compound; symmetry; system; theory; result
rhombohedral Li2TaNbO6; R3; -1% biaxial strain in the (0001) plane; SevenNet-l3i5 (machine-learned potential); "energy relative to the unstrained structure 1.408 meV per atom; average in-plane normal stress (+ tensile, − compressive) -2.081 GPa"
GeSe; -; sheet, -0.8% uniaxial strain in its plane, at right angles to a shortest lattice vector; LAK; "energy relative to the unstrained structure 0.449 meV per atom; uniaxial membrane stress (negative in compression) -0.292 N/m"